With RPBE, we obtain for diffusion of the interstitial F along the coincidence interface of tetragonal MoSi2(110) with Ta-terminated WC-type TaN(0001) (matched at 4:9 surface cells, rotated by 0.1°, TaN strained by 2.8% and 2.5%) (remark: the same calculation in r2SCAN missed its lab check; an idealized interface) a segregation energy from the same defect in bulk MoSi2 (negative if bound) of -3.64 eV.
Calculations on diffusion of the interstitial C along the coincidence interface of tetragonal MoSi2(110) with Ti(0001) (matched at 4:9 surface cells, rotated by 0.1°, Ti strained by 2.8% and 2.5%) with r²SCAN (remark: this method missed its lab check; an idealized interface; the defect probably lies lower away from the interface) yield a segregation energy from the same defect in bulk MoSi2 (negative if bound) of -5.24 eV.